[r2SCAN+rVV10 with HSE06 band edges] cubic ZnS (110)/orthorhombic GeSe (001) heterojunction: valence band offset E_v(film) − E_v(substrate) = -1.22 eV, conduction band offset E_c(film) − E_c(substrate) = 0.852 eV
[r2SCAN+rVV10 with HSE06 band edges] cubic GaSb (100)/h-YInO3 (10-10) heterojunction: valence band offset E_v(film) − E_v(substrate) = 3.35 eV, conduction band offset E_c(film) − E_c(substrate) = 0.393 eV
[r2SCAN+rVV10 with HSE06 band edges] cubic BaS (100)/cubic SrS (100) heterojunction: valence band offset E_v(film) − E_v(substrate) = 0.0938 eV, conduction band offset E_c(film) − E_c(substrate) = -0.257 eV
[r2SCAN+rVV10 with HSE06 band edges] orthorhombic GeSe (100)/monoclinic Ba2Bi2O5 (100) heterojunction: valence band offset E_v(film) − E_v(substrate) = 2.00 eV, conduction band offset E_c(film) − E_c(substrate) = 0.606 eV
[r2SCAN+rVV10 with HSE06 band edges] C-type Pr2O3 (110)/cubic GaAs (110) heterojunction (remark: 4f levels left out): valence band offset E_v(film) − E_v(substrate) = -2.99 eV, conduction band offset E_c(film) − E_c(substrate) = 0.749 eV
[r2SCAN+rVV10 with HSE06 band edges] tetragonal HfO2 (100)/tetragonal InGaSb2 (112) [zincblende (110)] heterojunction: valence band offset E_v(film) − E_v(substrate) = -3.88 eV, conduction band offset E_c(film) − E_c(substrate) = 2.31 eV
[r2SCAN+rVV10 with HSE06 band edges] tetragonal XeIF7 (001)/cubic Si (100) heterojunction: valence band offset E_v(film) − E_v(substrate) = -2.22 eV, conduction band offset E_c(film) − E_c(substrate) = 1.36 eV
[r2SCAN+rVV10 with HSE06 band edges] tetragonal SrS2 (100)/monoclinic BiVO4 (110) heterojunction: valence band offset E_v(film) − E_v(substrate) = 2.33 eV, conduction band offset E_c(film) − E_c(substrate) = 1.57 eV